Calculated properties

ScCrC2(10-10) slab in P6_3/mmc, #194, Cr (out of CrC2) termination above 2 C (out of CrC2) and 2 Sc / r2SCAN / surface energy σ 1.93 J/m^2
Sr2YbSbO6 in P21/c, (10-1) surface, ending in O over O and O / r2SCAN / surface energy σ 1.39 J/m^2